| crystal | case | theory | remark | result |
|---|---|---|---|---|
| reaction Ta(N(CH3)2)(NH3)* → Ta(N(CH3)2)* + NH3* on N-terminated ε-TaN(10-11) | - | optB88-vdW//rev-vdW-DF2 | the same calculation in rev-vdW-DF2 missed its lab check | activation energy (E_a) relative to the adsorbed reactant state 0.76 eV |
| amorphous Al2O3 | one Kr atom, at one cell's lowest site, centred 2.5 Å from the nearest atom of the undisturbed glass, closest contact Kr to O 2.72 Å, at rest | r2SCAN+rVV10 | a learned potential made the glass; bonds of the glass change | maximum guest harmonic frequency in the frozen-host approximation 180 cm^-1; ω_harm of the guest (2nd highest mode, fixed host) 160 cm^-1; rigid-host harmonic frequency ω of guest mode 3 (in descending order of frequency) 130 cm^-1 |
| Al(NMe2)3 adsorbed on Ru(0001), with a full layer of H in fcc hollows | molecular adsorption, coverage 0.99 nm⁻² | vdW-DF2 | not checked against measurements; counts from the monomer, though the vapour can be largely dimers; a bond of the surface opens | E_slab+ads − E_slab − E_ads,free -0.84 eV |
| amorphous In-Ga-Zn oxide (In:Ga:Zn = 1:3:2) | O atom (bonded to 1 In, 1 Ga and 1 Zn; 3.25 Å from the defect) at interstitial H (charge -1; as H on metal; nearest metals Ga at 1.6 Å, Zn at 2.0 Å, Ga at 2.6 Å, Ga at 2.9 Å and Ga at 3.0 Å) | LAK on r2SCAN geometries | such values missed their lab check; a learned potential made the glass; usually not the lowest form at this charge | electric quadrupole coupling constant C_Q of the O-17 nucleus 4.86 MHz |
| gas-phase reaction InEtCl2 → InHCl2 + C2H4 | - | CCSD(T)//PBE0-D3(BJ) | not checked against measurements | Δ‡H at 298 K (one step) 208.1 kJ mol⁻¹ |
| clean Cu(111) vs. hydroxylated m-ZrO₂(1̄11) with 4.5 bridging OH/nm² | initial uptake of HfCl4 after the inhibitor (dimethylamino)trimethylsilane (100 Pa; a layer with a one-molecule gap in each cell wherever it stays), P_prec = 10 Pa | transition-state theory on optB88-vdW//r2SCAN+rVV10 (no better than guessing on published processes) | r2SCAN+rVV10 missed its lab check on sticking probabilities; first steps on ideal surfaces, not a film's selectivity; the limits are for a further step that takes 1 s or no time; this approach missed its lab check on selectivity | lower limit of the common logarithm of the Cu(111)-to-ZrO₂ uptake-rate ratio at 150 °C -8.1; maximum log10 ratio of uptake rates, Cu(111) over ZrO₂, at 150 °C (upper bound) 0.0 |
| amorphous indium gallium zinc oxide with an atomic ratio of In:Ga:Zn = 10:1:1 | O atom (bonded to 2 In and 1 Ga; 2.52 Å from the defect) at interstitial H (charge -1; as H on metal; nearest metals In at 1.9 Å, In at 2.0 Å, Ga at 2.8 Å, Ga at 3.0 Å and In at 3.1 Å) | r2SCAN | such values missed their lab check; a learned potential made the glass; usually not the lowest form at this charge | electric quadrupole coupling constant C_Q of the O-17 nucleus 4.97 MHz; asymmetry parameter of the nuclear quadrupole interaction 0.27 |
| gaseous CdCl2⁺ | doublet, cation of: cadmium dichloride | ωB97X-D3(BJ) | - | smallest cadmium–chlorine internuclear separation (central atom to ligand) 2.221 angstrom; maximum centre-to-ligand Cd–Cl distance 2.475 angstrom; θ_Cl-Cd-Cl 180 ° |
| reaction HF + SiH(OSiH₃)₃ → SiF(OSiH₃)₃ + H₂ in aqueous solution | pure water as a continuum only, non-dissociated solutes at 1 mol/L | PBE0-D3(BJ)/SMD//B3LYP-D4 | checked against only a few measurements; the continuum hydrates HF too weakly | free energy of reaction ΔG_r (T = 25 °C) -108.8 kJ mol⁻¹ |
| amorphous Ga2O3 | O atom (bonded to 3 Ga; 3.45 Å from the defect) at interstitial H (charge -1; as a hydroxyl; nearest metals Ga at 2.4 Å, Ga at 2.5 Å, Ga at 2.5 Å, Ga at 2.6 Å and Ga at 2.7 Å) | r2SCAN | such values missed their lab check; a learned potential made the glass; metals trap two of the electrons, and in HSE06 such forms are almost never as stable as charge +1; includes a lasting rearrangement of the glass | electric quadrupole coupling constant C_Q of the O-17 nucleus -3.92 MHz; asymmetry parameter of the nuclear quadrupole interaction 0.71 |
| HfO₂:Sr (monoclinic P21/c, Sr = 6.25% of cations, compensating V_O = 3.12% of O sites, adjacent cation planes ⊥ polar-phase b filled sequentially with Sr) | relaxed lattice, Hf₃₀Sr₂O₆₂ simulation cell | r2SCAN+rVV10 | not checked against measurements | average high-frequency dielectric constant ε_∞ 4.47 |
| gaseous Co(CO)2(NO)(OH2) | name: aquadicarbonyl(nitrosyl)cobalt | ωB97M-V//ωB97X-D3(BJ) | not checked against measurements; spin-contaminated | vertical ionization energy 7.88 eV; adiabatic ionization energy (AIE) 6.70 eV; adiabatic electron affinity (anion is a weakly bound complex of fragments) 1.38 eV; anion vertical detachment energy (anion consists of loosely bound fragments) 2.37 eV |
| gaseous W(CO)(NO)⁺ | triplet, cation of: carbonyl(nitrosyl)tungsten | B2GP-PLYP-D3(BJ)//ωB97X-D3(BJ) | the singlet is spin-contaminated, so the true gap is probably about twice this; a ground state's spin is unsure | E(singlet) − E(triplet) -0.35 eV |
| an O vacancy near the interface of amorphous HfO2 on amorphous SiO2 | 2.7 Å into the amorphous HfO2 from interface 1, total charge +2, reaction: H in the O vacancy + H on a nearby anion → the vacancy + H2 | HSE06 + transition-state theory with a kT/h prefactor | one path at one site in one model; not checked against measurements | decadic logarithm of the forward rate constant in 1/s, corrected for zero-point energy, at 125 °C -1.2; decadic logarithm of the forward rate constant in 1/s, corrected for zero-point energy, at 400 °C 4.8; log10 of the reverse-reaction rate per second with zero-point vibrational energy correction, 125 °C 11.0; log10 of the reverse-reaction rate per second with zero-point vibrational energy correction, 400 °C 12.0 |
| gas-phase reaction GeH3(NiPr2) → GeH4 + iPrN=CMe2 | - | PBE0-D3(BJ) | not checked against measurements | 298 K reaction enthalpy 60.3 kJ mol⁻¹; reaction entropy change at 298 K, 1 bar 159 J/(mol K) |
| TiN(100) (clean surface) | RuO4 adsorbed on a full inhibitor layer of benzotriazole (bound by benzotriazole → C6H4N3* + ½ H2; 5.0 per nm²), slab cell with a surface area of 1.78 nm² | transition-state theory on rev-vdW-DF2//r2SCAN+rVV10 | not checked against measurements; it binds more strongly between the inhibitors; the adsorbed precursor is ionized, so this holds only at about one per cell; with estimated vibrations | Arrhenius parameter E_a of molecular desorption at 250 °C 0.55 eV; common logarithm of k_des in s⁻¹ for the molecularly adsorbed species leaving intact at 150 °C 8.9; common logarithm of k_des in s⁻¹ for the molecularly adsorbed species leaving intact at 250 °C 10.1; common logarithm of k_des in s⁻¹ for the molecularly adsorbed species leaving intact at 350 °C 11.0 |
| a parallel bilayer of MoS2 sliding from AbA BcB to AbA CaC stacking | at -2% biaxial strain, sites lettered from the bottom, anions in capitals | rev-vdW-DF2 | not checked against measurements | lattice parameter fixed to that of the isolated monolayer at the same strain 3.100 angstrom; change in the potential step ΔV = V(vacuum above) − V(vacuum below) 111.4 mV; switchable 2D polarisation (half the magnitude of the change in vertical dipole per unit area) 0.493 pC/m; 2D elastic stiffness constant C11 of the monolayer 159.7 N/m; 2D elastic stiffness constant C12 of the monolayer 36.1 N/m |
| HfCp2Cl2 adsorbed on amorphous SiO2 with 2.1 OSiMe3 and 2.1 OH per nm² | coverage 0.69 per nm², intact | ωB97M-V//r2SCAN+rVV10 | not checked against measurements; one small patch, and a learned potential made the glass; the surface is metastable, as it has a lower form | E_slab+ads − E_slab − E_ads,free -1.10 eV |
| non-crystalline Si₃N₄ with surface concentrations [NH₂] = 4.3 nm⁻² and [NH] = 4.3 nm⁻² | etch step (*N)3Si(NH2) + H2O(g) → (*N)2Si(NH2)(OH) + *NH (H2O breaking the Si-N back bond), Si site with initial Si-N bond lengths of 1.72, 1.75, 1.77 and 1.77 Å, cleavage of the 1.77 Å bond, 1.16 nm² surface cell | RPBE//r2SCAN+rVV10 | r2SCAN+rVV10 missed its lab check on barriers; a lower path may exist; its edge-sharing tetrahedra may be unusually reactive; one patch of a glass that a learned potential made; one site of one small amorphous model; the surface is metastable, as it has a lower form | activation barrier relative to the adsorbed reactants 2.42 eV; E(TS) − E(separated reactants) 2.23 eV; backward barrier 0.88 eV |
| low-density a-InGaZnO₄ model with ρ = 5.24 g·cm⁻³ | O atom (bonded to 1 In, 1 Ga and 1 Zn; 3.54 Å from the defect) at interstitial H (charge +1; as a hydroxyl; nearest metals Zn at 2.5 Å, In at 2.7 Å, Ga at 3.2 Å, Ga at 3.4 Å and Zn at 3.5 Å) | HSE06 on r2SCAN geometries | such values missed their lab check; a learned potential made the glass | electric quadrupole coupling constant C_Q of the O-17 nucleus 4.23 MHz |
| gas-phase dissociative ionization e⁻ + HfCpF → HfF⁺ + Cp + 2 e⁻ | - | PBE0-D3(BJ)//ωB97X-D3(BJ) | not checked against measurements | thermodynamic energy threshold E_thr at 0 K 11.46 eV |
| isolated neutral Os–Os atom pair | spin-polarized (unrestricted), lowest state found | scalar-relativistic r2SCAN | - | net number of unpaired electrons at 0.45 Å 2; net number of unpaired electrons at 0.5 Å 2; net number of unpaired electrons at 0.6 Å 2; net number of unpaired electrons at 0.7 Å 6; net number of unpaired electrons at 0.8 Å 6; net number of unpaired electrons at 0.9 Å 6 |
| Si(100)-(2×1), with one Cl on each dimer atom | etch step (*Si)SiCl3 + HCl(g) → *SiH + SiCl4(g) (HCl breaking the last Si-Si back bond; once the site has reacted with 2 HCl), 1.18 nm² cell | HSE06-D3(BJ)//r2SCAN+rVV10 | not checked against measurements; includes the strain of a crowded layer; other bonds change too | reaction energy from the separated reactants to the separated products -1.26 eV; final-state energy before desorption, relative to the separated reactants -1.78 eV; desorption energy (E_des) of the gas-phase product 0.52 eV |
| gaseous CH3CH(CH3)NCHCH3 | 10 Pa in 100 Pa N₂ | unimolecular rate theory on CCSD(T)//PBE0-D3(BJ) | the same calculation in ωB97M-V missed its lab check on main-group rates; faster routes may be missing | log k upper limit (base 10, k in s⁻¹) for total one-step unimolecular decomposition at 100 °C -23.5; log k upper limit (base 10, k in s⁻¹) for total one-step unimolecular decomposition at 200 °C -14.2; log k upper limit (base 10, k in s⁻¹) for total one-step unimolecular decomposition at 300 °C -8.2; log k upper limit (base 10, k in s⁻¹) for total one-step unimolecular decomposition at 400 °C -4.0; T(k_tot,upper = 0.01 s⁻¹) for one-step unimolecular decomposition 460 °C |
| anatase TiO₂(001) ALD starting surface with 4.7 terminal hydroxyls (OH) per nm² | reaction O-H* + O-Ti(NMe2)3* → (O)2Ti(NMe2)2* + HNMe2 (later ligand exchange; following O-H* + Ti(NMe2)4 → O-Ti(NMe2)3* + HNMe2; the grafted Ti is bonded to one O of the surface), lateral cell area of 1.28 nm² | rev-vdW-DF2//r2SCAN+rVV10 | r2SCAN+rVV10 missed its lab check on barriers; may be largely strain | reaction barrier starting from an intermediate, E_act 0.07 eV; backward barrier from the adsorbed products 0.28 eV; effective energy barrier including the desorption step (largest climb from any state to any later state) 0.25 eV |
| aqueous conversion of [Cd(NH2OH)(OH)(H2O)4]⁺ (octahedral, singlet, ligand bound by 1 amine N, protonated at O on N) to [Cd(NH2OH)(OH)(H2O)3]⁺ (trigonal bipyramidal, singlet, ligand bound by 1 amine N, protonated at O on N) | balanced by liquid water; ligand, in any protonation state: hydroxylamine | r2SCAN-D4/SMD//B3LYP-D4 with no outer waters | not checked against measurements | ΔG°(25 °C) 8.3 kJ mol⁻¹ |
| Ir(111)-(2×2)-O (θ = 1/4, fcc sites) | Se atom (bonded to 2 H, and to Ir of the surface) of intact adsorbed H2Se, coverage 0.98 × 10¹⁴ cm⁻² | r2SCAN ΔSCF on r2SCAN+rVV10 geometries | its lab check passed, but had no case like this; its calibration, in a metal, may not carry over | BE(Se 3d5/2) relative to the Fermi edge with single-line experimental calibration 56.07 eV |
| Al(CH₃)₂Cl + HI → Al(CH₃)ClI + CH₄ (gas-phase protonolysis) | - | transition-state theory with Eckart tunneling on r2SCAN-D4//ωB97X-D3(BJ) | the same calculation in ωB97M-V missed its lab check on rates | log10 of the bimolecular rate constant in cm³/(molecule·s) at 100 °C (high-pressure limit) -13.1; log10 of the bimolecular rate constant in cm³/(molecule·s) at 200 °C (high-pressure limit) -13.1; log10 of the bimolecular rate constant in cm³/(molecule·s) at 300 °C (high-pressure limit) -13.0; log10 of the bimolecular rate constant in cm³/(molecule·s) at 400 °C (high-pressure limit) -13.0 |
| reaction MoCp(NO)* → Mo(Cp)* + NO* on Mo(321) | - | RPBE//rev-vdW-DF2 | this method puts whole depositions too far uphill | energy of reaction with all species adsorbed separately -0.03 eV |
| baddeleyite-type HfO₂ | carbon in an interstitial position (Cᵢ), charge +2, atom: C with 2 O at 1.32 to 1.34 Å and 2 Hf at 2.35 to 2.62 Å, part of the defect | r2SCAN | - | C Bader charge q (ground state) 1.16 e |
| single Pt atom on free-standing ML 1T-SnS₂ with a top-bottom S vacancy pair at the shortest possible separation | adsorption site, 46-atom periodic sheet | HSE06+rVV10 on r2SCAN+rVV10 geometries | - | E_HOMO vs. vacuum level on the side with the atom -6.44 eV; E_LUMO vs. vacuum level on the side with the atom -4.77 eV |
| gas-phase dissociative electron attachment e⁻ + SiCl(NMe2) → Si(NMe2) + Cl⁻ | - | PBE0-D3(BJ)//ωB97X-D3(BJ) | not checked against measurements | thermodynamic energy threshold E_thr at 0 K 0.93 eV |